LaScO₃ (perovskite), (110) epilayer, +2% equibiaxial strain, Pnma; PBEsol (remark: not checked against measurements); lowest zone-center optical phonon frequency of the 20-atom cell without LO-TO splitting: 90 1/cm; highest zone-centre optical phonon frequency in the 20-atom cell without LO-TO splitting: 644 1/cm
perovskite SrTiO₃ with 1 Ti replaced by In and 1 O by F in a supercell of 8 formula units, energetically preferred among sampled configurations, mechanically free, P1 structure; PBEsol (remark: not checked against measurements); lowest zone-center optical phonon frequency of the 40-atom cell without LO-TO splitting: 54 1/cm; highest zone-centre optical phonon frequency in the 40-atom cell without LO-TO splitting: 819 1/cm
superlattice of alternating (111) layers of perovskite SrTiO₃ and BaTiO₃, 3 and 1 cation planes in turn, stress-free, space group Cm; PBEsol (remark: not checked against measurements; its symmetry isn't settled); lowest zone-center optical phonon frequency of the 40-atom cell without LO-TO splitting: 6 1/cm; highest zone-centre optical phonon frequency in the 40-atom cell without LO-TO splitting: 816 1/cm
CaHfO₃ (perovskite), biaxially strained (001) film, ε = +1%, space group P21/m; PBEsol (remark: not checked against measurements); lowest zone-center optical phonon frequency of the 20-atom cell without LO-TO splitting: 79 1/cm; highest zone-centre optical phonon frequency in the 20-atom cell without LO-TO splitting: 781 1/cm
rutile TiO2, (100) film strained 50% of the way to the lattice of MoO2, space group C2; PBEsol (remark: not checked against measurements; its symmetry isn't settled); lowest zone-center optical phonon frequency of the 24-atom cell without LO-TO splitting: 3 1/cm; highest zone-centre optical phonon frequency in the 24-atom cell without LO-TO splitting: 794 1/cm
anatase TiO2 with 2 Al for Ti and 2 interstitial Li in 8 formula units, lowest arrangement found, stress-free, space group P-4m2; PBEsol (remark: not checked against measurements); lowest zone-center optical phonon frequency of the 26-atom cell without LO-TO splitting: 52 1/cm; highest zone-centre optical phonon frequency in the 26-atom cell without LO-TO splitting: 806 1/cm
8-formula-unit perovskite SrHfO₃ cell containing 1 Ga and 1 Ta in place of Hf atoms, lowest-energy configuration in the search, zero-stress geometry, symmetry P-1; PBEsol (remark: not checked against measurements); lowest zone-center optical phonon frequency of the 40-atom cell without LO-TO splitting: 67 1/cm; highest zone-centre optical phonon frequency in the 40-atom cell without LO-TO splitting: 831 1/cm
rutile-structured TiO₂, (111)-oriented film, in-plane lattice constants fixed to those of RuO₂, space group Cm (No. 8); PBEsol (remark: not checked against measurements; its symmetry isn't settled); lowest zone-center optical phonon frequency of the 24-atom cell without LO-TO splitting: 10 1/cm; highest zone-centre optical phonon frequency in the 24-atom cell without LO-TO splitting: 826 1/cm
rock-salt MgO, (001) film clamped to the lattice of TiN, space group Fm-3m; PBEsol (remark: not checked against measurements; functionals give different space groups); lowest zone-center optical phonon frequency of the 16-atom cell without LO-TO splitting: 273 1/cm; highest zone-centre optical phonon frequency in the 16-atom cell without LO-TO splitting: 561 1/cm
Hf-substituted perovskite SrTiO₃ (1 Hf on Ti sites per 4 formula units), commensurately strained (001) thin film on SrVO₃, film space group P4; PBEsol (remark: not checked against measurements; for one orientation of the dopants); lowest zone-center optical phonon frequency of the 20-atom cell without LO-TO splitting: 95 1/cm; highest zone-centre optical phonon frequency in the 20-atom cell without LO-TO splitting: 859 1/cm
SrTiO₃ (perovskite), (110) film clamped to the lattice of SrVO3, space group Imm2; PBEsol (remark: not checked against measurements); lowest zone-center optical phonon frequency of the 20-atom cell without LO-TO splitting: 54 1/cm; highest zone-centre optical phonon frequency in the 20-atom cell without LO-TO splitting: 844 1/cm
rutile-structured TiO₂ with Ti-site Hf substitution (1 in 8 f.u.), epitaxial (110) film at +2% misfit strain, monoclinic Cm; PBEsol (remark: not checked against measurements; for one orientation of the dopants); lowest zone-center optical phonon frequency of the 24-atom cell without LO-TO splitting: 53 1/cm; highest zone-centre optical phonon frequency in the 24-atom cell without LO-TO splitting: 796 1/cm
perovskite CaTiO3 with 6 Hf for Ti in 8 formula units, one quasi-random cell, stress-free, space group P1; PBEsol (remark: not checked against measurements); lowest zone-center optical phonon frequency of the 40-atom cell without LO-TO splitting: 70 1/cm; highest zone-centre optical phonon frequency in the 40-atom cell without LO-TO splitting: 802 1/cm
rutile-structured TiO₂, (110) film at +3% biaxial strain, space group Ima2; PBEsol (remark: not checked against measurements); lowest zone-center optical phonon frequency of the 24-atom cell without LO-TO splitting: 33 1/cm; highest zone-centre optical phonon frequency in the 24-atom cell without LO-TO splitting: 783 1/cm
rutile-based superlattice of TiO₂ and GeO₂ layered parallel to the (101) plane, 1/1 cation-plane stacking, zero stress, P21/c symmetry; PBEsol (remark: not checked against measurements); lowest zone-center optical phonon frequency of the 24-atom cell without LO-TO splitting: 28 1/cm; highest zone-centre optical phonon frequency in the 24-atom cell without LO-TO splitting: 794 1/cm
anatase TiO2 with 2 Al for Ti and 1 O vacancy in 8 formula units, lowest arrangement found, stress-free, space group P-1; PBEsol (remark: not checked against measurements; the anatase cell is partly reconstructed; a lower form of the anatase cell exists); lowest zone-center optical phonon frequency of the 23-atom cell without LO-TO splitting: 66 1/cm; highest zone-centre optical phonon frequency in the 23-atom cell without LO-TO splitting: 939 1/cm